Within HSE06 ΔSCF on r2SCAN+rVV10 geometries, a C atom (in C4H10Ga; bonded to 2 H, C and Ga; one of 2 alike) of reacted GaEt3 (split into C4H10Ga (on Ge) and C2H5 (on Ge)) on bare Ge(100), with buckled dimers (p(2×2)) (coverage 0.78 per nm²) (remark: its lab check passed, but had no case like this; other products may be lower) is found to have a C 1s BE (vs. E_vac of the adsorbate-free surface, one-point calibration to experiment) of 288.12 eV.
(Al, H) co-doped rutile TiO2 (1 Ti-site Al and 1 interstitial H in 8 f.u.) (coherent epitaxial (101) film on RuO2, most stable of the arrangements tested, P1 structure) was studied in PBEsol (remark: not checked against measurements; for one orientation of the dopants; the film keeps a shear from its dopants' order), where its in-plane film strain due to the basal lattice mismatch (positive if tensile) equals -2.63 % and its c-parameter misfit strain imposed on the film plane (+ tensile, − compressive) equals 5.41 %.
Within r2SCAN, a carbon-for-oxygen substitution in baddeleyite (ZrO2) (O site, CN = 3 (Zr), d_avg = 2.09 Å, M = 0 μB (q = +6), 1 μB (q = +5)) (remark: it has rearranged away from the named sites; one charge is never the lowest (negative U); an unsure charge correction) is found to have a ΔQ in the one-dimensional configuration coordinate diagram (+6/+5) of 2.51 amu^½ Å and a largest shift in atomic position between the relaxed +6 and +5 charge states of 0.25 Å.
Mn on Al's site in wurtzite AlN in P63mc (charge +2, spin 1, about C3v symmetry, nucleus: Al with 4 N at 1.86 to 2.00 Å, 3.1 Å from the atom with the most spin, mean of 3 alike) was studied in DD-PBE0 on HSE06 geometries, where its aluminum-27 nuclear quadrupole coupling eQV_zz/h equals 11.2 MHz and its spin density integrated over the atom's Voronoi cell equals 0.006 electrons.
Within DLPNO-CCSD(T)/CBS//B3LYP-D4 plus ωB97M-V/SMD solvation, the SiF3-NHSiH3 + H2O reaction in aqueous solution (Si–N cleavage, silicon nitride cluster model) (4 additional explicit water molecules, pure water, associative mechanism) (remark: this method missed its lab check; the change with temperature is unreliable; rough, as its top isn't a saddle; ωB97M-V's Si-N barriers are far below those from measured etch rates) is found to have a log10 of the Eyring rate constant per bond (s⁻¹) in pure water at 80 °C of 7.0 and a log10 of the Eyring rate constant per bond (s⁻¹) in pure water at 160 °C of 6.5.
A metal with a share of the trapped electrons at an O vacancy (charge 0) in amorphous multicomponent oxide with In, Ga and Zn cations in a mole ratio of 1:1:2 was studied in HSE06 ΔSCF on r2SCAN geometries (remark: not checked against measurements; a learned potential made the glass; some sites may ionize in a larger cell; some sites include a lasting rearrangement of the glass), where its Zn 2p BE shift vs. the defect-free film's Zn mean (average of 10 Zn sites) equals -0.19 eV, its minimum Zn 2p core-level binding-energy shift over 10 Zn sites (relative to the Zn mean in the defect-free film) equals -0.63 eV, its highest zinc 2p binding-energy shift among the 10 sites occupied by zinc, with that element's mean in the defect-free film taken as zero equals 0.23 eV and its 1σ of the Zn 2p CLS (N = 10 sites with Zn as that atom) equals 0.29 eV.
the gas-phase protolysis Ti(CH3CH(CH3)O)4 + HCOOH → Ti(CH3CH(CH3)O)3(HCOO) + CH3CH(CH3)OH was studied in transition-state theory with Eckart tunneling on PW6B95-D3(BJ)//ωB97X-D3(BJ) (remark: the same calculation in ωB97M-V missed its lab check on rates; overstated, as the saddle lies below the reactants), where its log₁₀ of the second-order rate constant (cm³ molecule⁻¹ s⁻¹) in the infinite-pressure limit at 100 °C equals -9.5, its log₁₀ of the second-order rate constant (cm³ molecule⁻¹ s⁻¹) in the infinite-pressure limit at 200 °C equals -9.8, its log₁₀ of the second-order rate constant (cm³ molecule⁻¹ s⁻¹) in the infinite-pressure limit at 300 °C equals -10.6 and its log₁₀ of the second-order rate constant (cm³ molecule⁻¹ s⁻¹) in the infinite-pressure limit at 400 °C equals -11.2.
Within r2SCAN, a Ga atom (bonded to 4 O; 3.70 Å from the defect) at an O vacancy (charge 0; the missing O was bonded to 1 Ga and 3 Zn; nearest metals Zn at 1.7 Å, Zn at 1.8 Å, Zn at 1.9 Å, Ga at 3.0 Å and Zn at 3.2 Å) in amorphous gallium zinc oxide with an atomic Ga:Zn ratio of 1:2 (remark: not checked against measurements; a learned potential made the glass; includes a lasting rearrangement of the glass; with the core hole its sign may differ) is found to have an initial-state Ga 1s binding energy relative to the average for gallium in the defect-free film of -0.30 eV and an initial-state gallium 1s core-electron binding energy minus that of the same atom without the defect of 0.01 eV.
Within r2SCAN on HSE06 geometries, the hydrogen–aluminum complex (H_i–Al_Ti) in rutile TiO2 in P42/mnm (charge +1, spin 1/2, about C1 symmetry, nucleus: O with 2 Ti at 1.85 to 2.06 Å and 1 Al at 1.95 Å, 2.68 Å from the atom with the most spin) (remark: the sign means little, as η is near 1) is found to have a ¹⁷O nuclear quadrupole coupling e²Qq/h of -1.69 MHz.
A free-standing 1.06 nm diameter [100] nanowire of Os2Al3 in I4/mmm (20 atoms per repeat, as Al12Os8) was studied in r2SCAN, where its fraction of bulk bonds broken in the ideal cut (bond cutoff 3.2 Å) equals 24 % and its proportion of under-coordinated atoms in the unrelaxed, as-cut geometry equals 80 %.
Within HISS, O-site F in amorphous Ga-Zn mixed oxide ([Ga]:[Zn] = 2:1) (O site originally coordinated by three Ga atoms at 1.86, 1.92 and 2.02 Å) (remark: a learned potential made the glass; not checked against measurements; one site in one model) is found to have a Fermi level, counted upwards from the conduction band minimum, at which the ion takes two electrons and parts into a neutral O vacancy and a distant ion (charge +1) of 0.08 eV.
An N atom (in C2H6N; bonded to 2 C, and to 2 Ti of the surface) of the adsorbed product of the step Hf(NMe2)3* → Hf(NMe2)2* + NMe2* (earlier: Hf(NMe2)4 dissociates at its bond to NMe2) on bare TiN(100) surface (at a coverage of 0.86/nm²) was studied in RPBE ΔSCF on r2SCAN+rVV10 geometries (remark: not checked against measurements; the program warned about the relaxation's electronic state; the product may have lower forms), where its N 1s core-level shift relative to N bonded to 2 C and Hf in gas-phase Hf(NMe2)4 (adsorbate-free surface's work function added) equals -2.46 eV.
Within RPBE, NbN in Fm-3m (in shear on (111) along [1-10], other stresses relaxed) (remark: in r2SCAN the structure is unstable, or nearly so, even before it's strained) is found to have a true shear stress at a shear strain of 11.4% of 11.8 GPa, a true shear stress at a shear strain of 12.2% of 10.4 GPa and a true shear stress at a shear strain of 14% of 11.1 GPa.
H bound to the B vacancy in HfB2 in P6/mmm (hydrogen with 1 B in its first coordination shell) was studied in PBEsol on rescaled r2SCAN geometries (remark: not checked against measurements), where its Eb of interstitial H to the vacancy (no ZPE, Eb > 0 for attraction) equals 1.92 eV and its zero-point-corrected vacancy binding energy E_bind of interstitial H (ZPE from r2SCAN, positive when binding is favorable) equals 2.00 eV.
Within r2SCAN+rVV10 on rev-vdW-DF2 geometries, an ordered monolayer of the phosphonic acid C18H39O3P (R-PO(OH)2 → RPO3* + H2, R = octadecyl) on bare Ir(111) surface (remark: this kind of calculation missed its lab check) is found to have a surface coverage that minimizes the energy per molecule (out of 3.93, 4.49 and 5.24) of 4.49 molecules/nm².
Within harmonic transition-state theory on RPBE//rev-vdW-DF2, the reaction Mo(CH2CHCH2)Cp(CO)2* → Mo(CH2CHCH2)(CO)2* + (Cp)* on Mo(321) precovered with 10.8 O per nm² (in-plane cell area 1.67 nm²) (remark: the barrier may be far too high, as the path may not begin at the reactant's lowest pose; the layer rearranges into a higher form than its reference, and a lower one may exist; the path may rise further; any barrier to entering the layer is left out; only an estimate, as no saddle converged; may be too fast, as any rise to the separated fragments isn't counted) is found to have a log10 of the unblocked reaction probability per gas-surface encounter at 300 °C (no blocking by the layer) of -39.4.
a single Cs atom adsorbed on a suspended h-BN monolayer was studied in HSE06 (remark: the electrons may not be bound; lacks dispersion, which matters here; not checked against measurements), where its binding energy of the free neutral atom to the sheet (positive if bound) equals 0.01 eV.
Within LAK on r2SCAN geometries, an O atom (bonded to 2 Ga; 3.16 Å from the defect) at interstitial H (charge +1; as a hydroxyl; nearest metals Ga at 2.4 Å, Ga at 2.5 Å, Ga at 2.6 Å, Ga at 2.8 Å and Ga at 3.1 Å) in amorphous indium gallium oxide with an atomic In:Ga ratio of 1:5 (remark: such values missed their lab check; a learned potential made the glass; includes a lasting rearrangement of the glass; the sign means little, as η is near 1) is found to have a ¹⁷O QCC (C_Q) of -4.99 MHz.
A platinum interstitial defect in α-Al2O3 in R-3c (charge -1, spin 1/2, about C1 symmetry, nucleus: Al with 5 O at 1.84 to 1.94 Å, 2.29 Å from the atom with the most spin) was studied in PBEsol on HSE06 geometries (remark: this charge is never the stable one; the isotropic part lacks core polarization), where its isotropic component of the aluminum-27 hyperfine interaction equals 167 MHz and its b(²⁷Al) = (A∥ − A_iso)/2 equals 8.32 MHz.
gaseous Pt(cod) (name: (1,5-cyclooctadiene)platinum) was studied in binary-encounter-Bethe (BEB) theory on G0W0 levels//ωB97X-D3(BJ) (remark: not checked against measurements), where its electron-impact total ionization cross section (TICS) at 50 eV equals 30.2 Å², its electron-impact total ionization cross section (TICS) at 70 eV equals 31.3 Å², its electron-impact total ionization cross section (TICS) at 100 eV equals 30.0 Å², its electron-impact total ionization cross section (TICS) at 200 eV equals 23.5 Å², its electron-impact total ionization cross section (TICS) at 500 eV equals 13.7 Å² and its electron-impact total ionization cross section (TICS) at 1000 eV equals 8.27 Å².
The sulfur–platinum complex (S_Si–Pt_Si) in diamond cubic Si (charge 0, spin 1, about C3v symmetry, nucleus: Si with 1 Pt at 2.32 Å and 3 Si at 2.34 to 2.36 Å, 2.32 Å from the atom with the most spin, mean of 3 alike) was studied in HSE06 (remark: the ground state is unsure; sensitive to the k-mesh; rough, as it's sensitive to the k-mesh; the isotropic part lacks core polarization), where its ²⁹Si a_iso equals -66.5 MHz and its ²⁹Si anisotropic HFCC A_aniso (A∥ = A_iso + 2A_aniso) equals -9.55 MHz.
Within r2SCAN-D4//ωB97X-D3(BJ), dissociative electron attachment to gas-phase SeCl(NiPr2) producing SeCl⁻ and NiPr2 (remark: not checked against measurements) is found to have a 0 K thermochemical threshold energy of -0.16 eV.
a shorted capacitor of polar (Pca21) Hf0.5Zr0.5O2 (001) on Ti-ended TiN(111) and under Al(111) (8 cation planes thick, ordered alloy, rock-salt TiN and fcc Al strained to fit the film, abrupt single-domain model, polarization counted from cubic fluorite, polarized away from the top interface) was studied in r2SCAN+rVV10 (remark: not checked against measurements; the top electrode is strained by up to 6.9%; an electrode reconstructed; the film became distorted at an interface), where its out-of-plane polarization ratio P_mid-film/P_bulk equals 84 %.
A chlorine-for-carbon substitution in 3C-SiC in F-43m (net spin moment: 0 μB for charge +3, 1 μB for charge +2) was studied in DD-r2SCAN (remark: such barriers missed their lab check, and real ones can be far lower), where its Eb,n (classical, CC diagram, q = +3 before capture) equals 1.37 eV and its Marcus activation energy for electron capture by the defect in charge state +3 equals 1.20 eV.